Simulation summary

| Formula | Symmetry | Case | Method | Result |
|---|---|---|---|---|
| monoclinic Ag2Zn2TeO6 | C2/m, monoclinic | - | GGA-PBEsol | hole effective mass (harmonic mean over directions) 1.643 m0; G_VRH 25.04 GPa; VRH-averaged elastic modulus E 68.11 GPa; Voigt-Reuss-Hill Poisson ratio ν_VRH 0.360; polycrystalline longitudinal elastic wave velocity v_l 4.301 km/s |
| tetragonal Pt5Au | P4/mmm, tetragonal | at 10 GPa | TPSS | electronic density of states near the Fermi level (within about 0.2 eV) 1.433 states/eV per atom |